DFT results

According to r²SCAN+rVV10, GaGeTe (R-3m) has a calculated direct-gap volume deformation potential a_V of 0.11 eV and an inverse volume compressibility of 29.6 GPa.

According to r²SCAN, AgAs2O6 (C2/c, monoclinic) has a calculated direct-gap volume deformation potential a_V of -0.72 eV, a volume dependence of the magnetic moment, ∂ln m/∂ln V of -0.56 and an inverse volume compressibility of 43.8 GPa.

According to r²SCAN+U, Zn2MnWO6 (R3, rhombohedral) has a calculated direct-gap volume deformation potential a_V of 6.02 eV, a volume dependence of the magnetic moment, ∂ln m/∂ln V of 0.12 and an inverse volume compressibility of 145 GPa.

According to r²SCAN+rVV10, C3H13CaO11P (P21, monoclinic) has a calculated direct-gap volume deformation potential a_V of 1.01 eV and an inverse volume compressibility of 32.6 GPa.